Computed values

Compound	Symmetry	Case	Method	Remark	Result
L10 CuNi	-	-	PBE	doubtful	density of states within about 0.4 eV of the Fermi energy 1.167 states/eV per atom
Ge2SbGaTe5	No. 156	point defect Pb_Sb, 1/4 substitution	rev-vdW-DF2	-	density of states within about 0.4 eV of the Fermi energy 0.347 states/eV per atom
L12 Pd3Pt	Pm-3m	neutral Pd-on-Pt antisite, 32-atom cell	rSCAN	-	density of states within about 0.4 eV of the Fermi energy 1.487 states/eV per atom
HfZr3Ti2N6	No. 164	neutral point defect V_Ti, 48-atom supercell	RPBE	-	density of states within about 0.4 eV of the Fermi energy 0.319 states/eV per atom
B2 NiAl	No. 221	-	PBE	-	density of states within about 0.4 eV of the Fermi energy 0.443 states/eV per atom; highest zone-center phonon frequency of the computed cell 344.1 cm⁻¹
SrCuNiAs2	No. 22	-	revTPSS	-	density of states within about 0.4 eV of the Fermi energy 0.462 states/eV per atom
PtPd2	No. 164	neutral point defect V_Pd (next to 9 Pd and 3 Pt), 24-atom supercell	PBE+D3(BJ)-ATM	doubtful	density of states within about 0.4 eV of the Fermi energy 1.508 states/eV per atom
ordered In0.5Ga0.5As0.5Sb0.5	No. 160	-	LDA	-	density of states within about 0.4 eV of the Fermi energy 0.131 states/eV per atom